DFT results

Crystal, Space group, Method, Remark, Effective mass of electrons [mₑ]
MgHgO2, R-3m, vdW-DF-C09, -, 0.42
LuNa3Br6, R3, GGA-PBEsol, -, 0.32
AlLuGa2S6, R3, r²SCAN, -, 0.26
Ga2Zn2MgO6, R3m, PBEsol+U, -, 0.24
Mg2SrBaSeS3, Pmm2, LDA, -, 0.45
Pb3GeS3Se, Pmmm, mBEEF, -, 0.18
ZrSnS4, P2/m, r2SCAN+D3(BJ), doubtful: the gap is so narrow that the bands may be inverted, 0.42
Ag2PbSiS2Se2, Fmm2, SCAN, -, 0.35
Cd2Pb2S3Se, Pmm2, GGA-PBEsol, -, 0.33
ZnCaO2, Cmcm, r²SCAN, -, 0.37
AgBa2LiSb2, P-6m2, r²SCAN, -, 0.33
HgCdZn2Se4, Pmm2, TASK, -, 0.13
Ga2RbKF6, P1, GGA-PBEsol, -, 0.96
BiCdCsCl6, P312, EV93, doubtful, 1.47
NbAlO4, F-43m, BLYP, -, 2.53
InScY2N4, Cmmm, mBJ, -, 0.40